Calculated properties

## Mo₂C (101) [Pbcn] on ZrO₂ (111) [Fm3̄m]
r2SCAN+rVV10 results
shortest interatomic distance across the interface: 2.06 angstrom
dipole potential step across the interface: 0.01 eV

## TiRe (110) [Pm3̄m] on AgInSe₂ (110) [I4̄2d]
r2SCAN+rVV10 results
shortest interatomic distance across the interface: 2.46 angstrom
dipole potential step across the interface: 0.32 eV

## C (0001) [P6₃/mmc] on InPO₄ (112) [Cmcm]
r2SCAN+rVV10 results
shortest interatomic distance across the interface: 2.90 angstrom
dipole potential step across the interface: -0.70 eV

## LaZn₅ (101̄0) [P6/mmm] on Sr₂Nb₂O₇ (010) [Cmc2₁]
r2SCAN+rVV10 results
shortest interatomic distance across the interface: 2.09 angstrom
dipole potential step across the interface: -0.38 eV

## Pm-3m YZn(111) on R-3m Sb2Te3(0001)
r2SCAN+rVV10 results
shortest interatomic distance across the interface: 2.61 angstrom
dipole potential step across the interface: -2.04 eV

## Pm-3m LaB6(111) on R-3m YOF(0001)
r2SCAN+rVV10 results
shortest interatomic distance across the interface: 2.54 angstrom
dipole potential step across the interface: 0.75 eV

## TiGe₂ (111) [Fddd] on AgTaF₆ (001) [P4₂/mcm]
r2SCAN+rVV10 results
shortest interatomic distance across the interface: 2.47 angstrom
dipole potential step across the interface: -0.95 eV

## MgTi₂O₅ (110) [Cmcm] on Bi₁₂GeO₂₀ (100) [I23]
r2SCAN+rVV10 results
shortest interatomic distance across the interface: 1.90 angstrom